- 4H-SiC, silicon vacancy defect (VSi), 4H, charge state -1, S = 3/2, hexagonal Si site, approximately C_3v symmetry: DD-PBE0 on HSE06 geometries (remark: such values missed their lab check; not corrected for spin contamination; values under 150 MHz may be the supercell's) zero-field splitting D (spin-spin part only) 15 MHz, size of the zero-field splitting E (spin-spin part only) 0.00 MHz
- C (space group Fd-3m, cubic), lattice vacancy (VC), charge state -1, total spin 3/2, approximate point group Td (-43m): r2SCAN on HSE06 geometries (remark: such values missed their lab check; not corrected for spin contamination; values under 150 MHz may be the supercell's) zero-field splitting D (spin-spin part only) 0.00 MHz, size of the zero-field splitting E (spin-spin part only) 0.00 MHz